DFT results

N,H-codoped polar orthorhombic ZrO2 (Pca2_1) with N on 1.56% and H on 1.56% of the anion sites, 0 GPa, relaxed Zr32O62NH supercell, single domain, 1-axis on the long axis, 3-axis on the polarization vector as defined from cubic fluorite by LDA (remark: not checked against measurements) => piezoelectric constant d33 -2.9 pm/V, piezoelectric constant d31 -0.6 pm/V, piezoelectric constant d32 -3.0 pm/V, piezoelectric constant d15 -1.8 pm/V, piezoelectric constant d24 8.6 pm/V, piezoelectric constant d33,f of a clamped film (along c) -4.17 pm/V
amorphous indium hafnium oxide (In:Hf = 5:1 in atomic ratio) with interstitial hydrogen, model 2 (155 atoms/cell) by r2SCAN + transition-state theory (remark: a learned potential made the glass; the activation energy is too high, to judge by measurements on In-Ga-Zn oxides) => activation energy of the defect's diffusivity (charge +1, 100 to 400 °C) 1.08 eV, log10 of the diffusivity's Arrhenius prefactor in cm²/s (charge +1, 100 to 400 °C) -1.7
homogeneous gas-phase protolytic reaction between ReF6 and CH3OH producing Re(CH3O)F5 and HF by ωB97M-V//ωB97X-D3(BJ) (remark: this method missed its lab check on transition metals' reaction enthalpies; strong spin-orbit coupling is left out) => reaction enthalpy at 298 K -45.5 kJ/mol, Gibbs energy of reaction at 100 °C and 1 bar -41.5 kJ/mol, Gibbs energy of reaction at 200 °C and 1 bar -40.3 kJ/mol, Gibbs energy of reaction at 300 °C and 1 bar -39.1 kJ/mol, Gibbs energy of reaction at 400 °C and 1 bar -38.0 kJ/mol
baddeleyite (zirconium(IV) oxide), Ag substitutional on Zr, spin magnetic moments of 1 and 0 μB in charge states +2 and +1, respectively, metastable in charge state +1 by HISS (remark: the same atoms are lower as another defect; the host also self-traps holes; such values missed their lab check) => vertical photoionization energy (hole release from charge +2) 2.18 eV